Simulation summary

Y2BiAs in P4/mmm
functional: LAK
remark: doubtful: it includes the strain energy of another functional's geometry
mixing energy relative to YAs and YBi in the Fm3̄m structure: 102.1 meV per atom